{"compound": "gas-phase reaction Ta(NtBu)(NMe2)3 + H2 → Ta(NtBu)H(NMe2)2 + HNMe2", "method": "CCSD(T)//PBE0-D3(BJ)", "remark": "not checked against measurements", "enthalpy of activation, ΔH‡, at T = 298 K for a single step, with separated reactants as the zero of enthalpy [kJ mol⁻¹]": 108.1}
{"compound": "gas-phase reaction Pt(iPr-amd)2 + H2O → Pt(OH)(iPr-amd) + HiPr-amd", "system": "iPr-amd: N,N'-diisopropylacetamidinato", "method": "r²SCAN-D4//PBE0-D3(BJ)", "remark": "not checked against measurements; the saddle lies below the separated products; the barrier from the reactants' complex may be much higher", "enthalpy of activation, ΔH‡, at T = 298 K for a single step, with separated reactants as the zero of enthalpy [kJ mol⁻¹]": 55.2}
{"compound": "addition reaction VOCl₃ + H₂O → V(OH)₂Cl₃ in the gas phase", "method": "r²SCAN-D4//ωB97X-D3(BJ)", "remark": "not checked against measurements", "activation enthalpy at 298 K relative to the separated reactants on the singlet surface [kJ mol⁻¹]": 103.1}
{"compound": "gas-phase reaction SiMe3(NHiPr) → SiMe3(NH2) + propene", "method": "r²SCAN-D4//PBE0-D3(BJ)", "remark": "not checked against measurements", "single-step enthalpy barrier at 298 K [kJ mol⁻¹]": 276.0}
{"compound": "gas-phase reaction Y(OiPr)3 → Y(OH)(OiPr)2 + propene", "method": "ωB97M-V//PBE0-D3(BJ)", "remark": "not checked against measurements", "single-step enthalpy barrier at 298 K [kJ mol⁻¹]": 276.6, "activation Gibbs energy ΔG‡ at 298 K and 1 bar for a single step [kJ mol⁻¹]": 278, "activation Gibbs energy ΔG‡ at 500 K and 1 bar for a single step [kJ mol⁻¹]": 279, "activation Gibbs energy ΔG‡ at 700 K and 1 bar for a single step [kJ mol⁻¹]": 280}
{"compound": "gas-phase reaction Sn(iPr)(NMe2)3 + NH3 → Sn(NH2)(NMe2)3 + C3H8", "method": "CCSD(T)//PBE0-D3(BJ)", "remark": "not checked against measurements; the barrier from the reactants' complex may be much higher", "enthalpy of activation, ΔH‡, at T = 298 K for a single step, with separated reactants as the zero of enthalpy [kJ mol⁻¹]": 172.3}
{"compound": "gas-phase reaction Ru(cyclo[CHCHCHCHN])(EtCp) + Si(OH)(NH2)3 → Ru(cyclo[CHCHCHCHN])(OSi(NH2)3) + EtCpH", "system": "second reactant: a molecular model of a silanol on nitride; surface modeled: silicon nitride; EtCpH: 1-ethylcyclopentadiene", "method": "PW6B95-D3(BJ)//ωB97X-D3(BJ)", "remark": "not checked against measurements; the saddle lies below the separated products; another of the model's groups binds in the highest saddle, which may lie too low; part of the path wasn't followed, so the barrier may be higher", "activation enthalpy at 298 K relative to the separated reactants on the singlet surface [kJ mol⁻¹]": 170.3}
{"compound": "gas-phase reaction NbCl5 + SiH4 → NbHCl4 + SiH3Cl", "method": "ωB97M-V//PBE0-D3(BJ) in PySCF", "remark": "not checked against measurements", "enthalpy of activation, ΔH‡, at T = 298 K for a single step, with separated reactants as the zero of enthalpy [kJ mol⁻¹]": 69.5}
{"compound": "gas-phase abstraction Ir(MeCp)(chd) + H → Ir(cyclo[CH2CHCHCHCHCH])(MeCp) + H2", "system": "chd: 1,3-cyclohexadiene", "method": "PW6B95-D3(BJ)//ωB97X-D3(BJ)", "remark": "the same calculation in ωB97M-V missed its lab check on activation energies", "H(TS) − H(separated reactants) at 298 K on the doublet (S = 1/2) surface [kJ mol⁻¹]": 5.9}
{"compound": "the gas-phase reaction SiMe3(NHEt) → SiHMe3 + HN=CHMe", "method": "CCSD(T)//PBE0-D3(BJ)", "remark": "not checked against measurements", "single-step enthalpy barrier at 298 K [kJ mol⁻¹]": 330.0}
{"compound": "the gas-phase reaction TiCl4 + C6H5OH → Ti(OC6H5)Cl3 + HCl", "system": "second reactant: a molecular model of a phenolic hydroxyl; surface modeled: an oxidised carbon mask, or a resist", "method": "PBE0-D3(BJ)//ωB97X-D3(BJ)", "remark": "not checked against measurements", "activation enthalpy at 298 K relative to the separated reactants on the singlet surface [kJ mol⁻¹]": 26.2}
{"compound": "the gas-phase reaction ZnI2 + HF → ZnFI + HI", "method": "PBE0-D3(BJ)", "remark": "not checked against measurements; the saddle lies below the separated products; the barrier from the reactants' complex may be much higher", "enthalpy of activation, ΔH‡, at T = 298 K for a single step, with separated reactants as the zero of enthalpy [kJ mol⁻¹]": 61.4, "S(TS) − ΣS(separated reactants) at 298 K and 1 bar, one step [J/(mol K)]": -112}
{"compound": "gas-phase reaction SiMe3(NHSiMe3) + H2O → SiMe2(NHSiMe3)(OH) + CH4", "method": "ωB97M(2)//PBE0-D3(BJ)", "remark": "not checked against measurements; the barrier from the reactants' complex may be much higher", "enthalpy of activation, ΔH‡, at T = 298 K for a single step, with separated reactants as the zero of enthalpy [kJ mol⁻¹]": 185.7}
{"compound": "gas-phase reaction Al(tBu)3 → AlH(tBu)2 + Me2C=CH2", "method": "ωB97M-V//PBE0-D3(BJ)", "remark": "this method missed its lab check", "single-step enthalpy barrier at 298 K [kJ mol⁻¹]": 126.2, "activation Gibbs energy ΔG‡ at 298 K and 1 bar for a single step [kJ mol⁻¹]": 128, "activation Gibbs energy ΔG‡ at 500 K and 1 bar for a single step [kJ mol⁻¹]": 128, "activation Gibbs energy ΔG‡ at 700 K and 1 bar for a single step [kJ mol⁻¹]": 129}
{"compound": "the gas-phase silylation SiH(CH3)3 + Si2H6 → CH3SiH(CH3)SiH3 + SiH3CH3", "method": "PBE0-D3(BJ)//ωB97X-D3(BJ)", "remark": "not checked against measurements", "activation enthalpy at 298 K relative to the separated reactants on the singlet surface [kJ mol⁻¹]": 322.4}
{"compound": "gas-phase reaction Al(CH3)ClF → AlF + CH3Cl", "method": "ωB97M-V//PBE0-D3(BJ)", "remark": "this method missed its lab check on main-group barriers; the program warned about an electronic state; a bond opens before this saddle, over an unknown barrier", "single-step activation enthalpy at 298 K [kJ mol⁻¹]": 434.3}
{"compound": "the gas-phase reaction TiF4 + H2O → TiF3(OH) + HF", "method": "PBE0-D3(BJ)", "remark": "not checked against measurements; the saddle lies below the separated products; the barrier from the reactants' complex may be much higher", "enthalpy of activation, ΔH‡, at T = 298 K for a single step, with separated reactants as the zero of enthalpy [kJ mol⁻¹]": 30.9, "S(TS) − ΣS(separated reactants) at 298 K and 1 bar, one step [J/(mol K)]": -131}
{"compound": "gas-phase reaction TiH(OEt)3 → Ti(OEt)2 + EtOH", "method": "CCSD(T)//PBE0-D3(BJ)", "remark": "not checked against measurements; the saddle lies below the separated products; the products need a change of spin", "single-step enthalpy barrier at 298 K [kJ mol⁻¹]": 232.6}
{"compound": "gas-phase reaction HMe-amd → CH3NCCH2 + CH3NH2", "system": "HMe-amd: N,N'-dimethylacetamidine", "method": "ωB97M(2)//PBE0-D3(BJ)", "remark": "the same calculation in ωB97M-V missed its lab check on main-group barriers", "single-step activation enthalpy at 298 K [kJ mol⁻¹]": 315.9}
{"compound": "gas-phase abstraction Pt(CH3)2(cod) + OH → Pt(cyclo[CH2CH2CHCHCH2CHCHCH])(CH3)2 + H2O", "system": "cod: 1,5-cyclooctadiene", "method": "PW6B95-D3(BJ)//ωB97X-D3(BJ)", "remark": "the same calculation in ωB97M-V missed its lab check on activation energies", "H(TS) − H(separated reactants) at 298 K on the doublet (S = 1/2) surface [kJ mol⁻¹]": -25.9}
{"compound": "gas-phase proton-transfer reaction Al(CH₃)₂Cl + HI → Al(CH₃)ClI + CH₄", "method": "r²SCAN-D4//ωB97X-D3(BJ)", "remark": "the same calculation in ωB97M-V missed its lab check on activation energies", "activation enthalpy at 298 K relative to the separated reactants on the singlet surface [kJ mol⁻¹]": -6.4}
{"compound": "gas-phase reaction ZnH(hmds) → Zn + SiMe3(NHSiMe3)", "system": "hmds: bis(trimethylsilyl)amido", "method": "CCSD(T)//PBE0-D3(BJ)", "remark": "not checked against measurements", "single-step enthalpy barrier at 298 K [kJ mol⁻¹]": 277.0}
{"compound": "gas-phase reaction Ti(OMe)3(OEt) → Ti(OH)(OMe)3 + C2H4", "method": "PBE0-D3(BJ)", "remark": "not checked against measurements", "single-step enthalpy barrier at 298 K [kJ mol⁻¹]": 262.2, "one-step activation entropy at 298 K and 1 bar [J/(mol K)]": 9}
{"compound": "gas-phase reaction AlH2(MeCp) → AlH3 + cyclo[C(CH2)CHCHCHCH]", "method": "r²SCAN-D4//PBE0-D3(BJ)", "remark": "the same calculation in ωB97M-V missed its lab check on main-group barriers; the saddle lies below the separated products; a bond opens before this saddle, over an unknown barrier", "single-step activation enthalpy at 298 K [kJ mol⁻¹]": 176.8}